crystal; space group; theory; remark; E_f [eV/atom]; observed
Zn4Hg2Se4TeS; Cm; DFT (PBEsol); -; -0.4; -
MgCu2Ga; Fm-3m; mBEEF; -; -0.2; -
Li2SiSSe2; #36; DFT (PBEsol); -; -0.9; -
ZrTi2RuN4; #160; DFT-LDA; doubtful: it includes the strain energy of another functional's geometry; -1.8; -
NbAu2; #139; OFR2; -; -0.2; -
Hf3Mo2WN6; #155; r2SCAN+SOC; -; -1.0; -
SrPt4O8; #166; DFT (PBEsol); -; -0.8; -
copper selenophosphate; #215; r2SCAN+SOC; -; -0.2; -
AuBiIn; #216; DFT (r2SCAN); -; -0.1; -
TiWN2; P-6m2; PET-OMAD-S (machine-learned potential); -; -1.0; -
TiCoNiAl; #47; DFT (r2SCAN); -; -0.5; -
ScInCO; #166; DFT (PBEsol); -; -1.1; -
Fe3Mo3Ge2; #155; DFT-LDA; doubtful: it includes the strain energy of another functional's geometry; 0.0; -
ScAgGa; #187; DFT (PBEsol); -; -0.5; -
SrHfAu2Ga2; P-6m2; PET-OMat-S (machine-learned potential); -; -0.6; -
cupric oxide; #131; DFT (PBEsol); -; -0.6; CuO (C2/c): formation enthalpy -156.1 kJ/mol, or -0.80874 eV/atom (from enthalpy of combustion of the metal)
K3SbTe4; #217; PET-OMat-S (machine-learned potential); -; -0.7; -
SrSn3Te3Se; #38; MS-PBEl; -; -0.6; -
ZnHg4SSe4; #44; DFT (PBEsol); -; -0.3; -
Cd2Zn3S3Se2; #44; MACE-MPA-0+D3(BJ) (machine-learned potential); -; -0.7; -
TiMoCu2; #44; DFT (PBEsol); -; 0.2; -
AuRhIn2; #123; r2SCAN+rVV10+SOC; -; -0.3; -
BaCu2Al; #166; DFT (r2SCAN); -; -0.2; -
Hf3TaCN3; #71; DFT-LDA; doubtful: it includes the strain energy of another functional's geometry; -1.7; -
VRuO4; #65; mBEEF; doubtful: the cells may be in different spin or electronic states, so their differences needn't come from the stated change; -1.9; -
SrTaIr2Al; #119; DFT-LDA; -; -0.6; -
Ti4GaGe; #123; SCAN+rVV10; doubtful: it includes the strain energy of another functional's geometry; -0.5; -
TiMo7; #65; PET-OMAD-S (machine-learned potential); -; -0.1; -
TiNb5Fe4Pd2; #139; DFT (PBEsol); -; -0.2; -
Na2HgSe2; #139; hybrid DFT (HSE06); -; -0.8; -
BaAgBiTe3; #11; PET-MAD-S 1.6 (machine-learned potential); -; -0.9; -
Sr2SeH2; #139; DFT (PBEsol); -; -1.1; -